Computed values

Crystal & System & Method & Remark & Result \\
\hline
a-HfO2 with an OH site density of 6.7 sites/nm² & tetrakis(dimethylamido)hafnium adsorbed on a full inhibitor layer of benzotriazole (bound by benzotriazole + OH* → C6H4N3* + H2O; 4.2 per nm²), less one molecule per cell,, simulation cell cross-section 1.19 nm² & transition-state theory on HSE06-D3(BJ)//r2SCAN+rVV10 & not checked against measurements; one patch of a glass that a learned potential made; with estimated vibrations & Arrhenius activation energy of molecular desorption (250 °C) 0.74 eV; log10 of the rate constant of molecular desorption in s⁻¹ (150 °C) 10.2; log10 of the rate constant of molecular desorption in s⁻¹ (250 °C) 11.9; log10 of the rate constant of molecular desorption in s⁻¹ (350 °C) 13.1 \\
pristine (100) surface of TiN & Mo(CO)6 adsorbed on a full inhibitor layer of 3-hexyne (bound by hexyne → C6H9* + ½ H2; 2.8 per nm²), simulation cell cross-section 1.78 nm² & transition-state theory on r2SCAN+rVV10 & not checked against measurements; its electronic state is in doubt; with estimated vibrations & Arrhenius activation energy of molecular desorption (250 °C) 0.43 eV; log10 of the prefactor of molecular desorption in s⁻¹ (250 °C) 16.4; log10 of the rate constant of molecular desorption in s⁻¹ (150 °C) 11.3; log10 of the rate constant of molecular desorption in s⁻¹ (250 °C) 12.3; log10 of the rate constant of molecular desorption in s⁻¹ (350 °C) 12.9 \\